First-principles data

Formula  System  Functional  Remark  Reaction energy for separately adsorbed reactants and products [eV]
the reaction BH2OC(CH3)(CHC(CH3)(O))* → acac* + BH2* on Mo(110)  acac: acetylacetonate  rev-vdW-DF2  not checked against measurements  -0.39
the reaction CH3NC(CH3)(O)NCH3* → Me-amd* + O* on Ru(0001)  Me-amd: N,N'-dimethylacetamidinate  rev-vdW-DF2  not checked against measurements  -1.24